According to RPBE ΔSCF on r2SCAN+rVV10 geometries, a surface Ti atom (bonded to H and 8 Si, and to C of the adsorbate; level with the adsorbate-free surface's top heavy atom) beside reacted Ta(NMe2)5 (split into C8H24N4Ta (on Si and Ti) and C2H6N (on Ti)) on TiSi2(001) (Strukturbericht C54, clean surface) (coverage 0.64 × 10¹⁴ cm⁻²) (remark: its lab check passed, but had no case like this; the thin slab distorts; the surface is metastable, as it has a lower form; other products may be lower) has a Ti 2p3/2 core-level shift with respect to the substrate line of 0.37 eV.

At the r2SCAN ΔSCF on r2SCAN+rVV10 geometries level, a surface Ti atom (bonded to 5 N, and to C of the adsorbate; level with the adsorbate-free surface's top heavy atom) beside intact adsorbed MeCHO on bare (100) face of TiN (coverage 0.86 × 10¹⁴ cm⁻²) (remark: its lab check passed, but had no case like this) shows a Ti 2p3/2 core-level shift with respect to the substrate line of 0.26 eV, a Ti 2p3/2 core-level shift excluding final-state screening, relative to the same line of the substrate of 0.19 eV and a final-state component of the Ti 2p3/2 CLS (referenced to the substrate line) of 0.07 eV.